crystal & symmetry & method & remark & ΔHf [eV atom⁻¹] & lab value \\
\hline
cadmium mercury calcium sulfide CdHgCa₂S₄ & P3m1 & PBE & - & -1.14 & - \\
BAlAsSb & P3m1 & rSCAN & - & 0.29 & - \\
Al3Ga3N4As2 & P3m1 & PBEsol & - & -0.53 & - \\
In₂O₂BrI & P4mm & MACE-MPA-0+D3(BJ) (machine-learned potential) & - & -1.29 & - \\
lead mercury selenide PbHg₅Se₆ & P3m1 & PBE & - & -0.22 & - \\
ZrPI & P3m1 & vdW-DF2 & - & -1.11 & - \\
indium gallium aluminum oxide InGaAl₂O₆ & R3 & revPBE+D3(BJ) & doubtful: it includes the strain energy of another functional's geometry & -2.26 & - \\
high-pressure clinoenstatite (MgSiO3) & C2/c & PBE & doubtful: it includes the strain energy of another functional's geometry & -2.79 & MgSiO3 (enstatite, Pbca): formation enthalpy = -1548.9 kJ/mol (298 K) \\
gadolinium yttrium oxide GdYO₂ & R3m & MACE-MPA-0 (machine-learned potential) & - & -2.85 & - \\
In₂AsSb & Pmn2₁ & PET-MAD-S 1.6 (machine-learned potential) & - & -0.29 & - \\
CoSi (cobalt monosilicide) & P6₃/mmc & r2SCAN & doubtful: it includes the strain energy of another functional's geometry & 0.26 & CoSi (P213): formation enthalpy = -100.8 kJ/mol (298 K) \\
PbZnSeTe & R3m & vdW-DF & - & -0.42 & - \\
hafnium tungsten oxide HfWO₂ & P-6 & LDA & doubtful: it includes the strain energy of another functional's geometry & -1.75 & - \\
TiTa intermetallic & Cmmm & PET-OMAD-S (machine-learned potential) & - & 0.05 & - \\
Ga₆P₅As & Pmm2 & LDA & - & -0.41 & - \\
MgCd2ZnSe4 & Amm2 & PET-OMAD-S+D3(BJ) (machine-learned potential) & - & -0.67 & - \\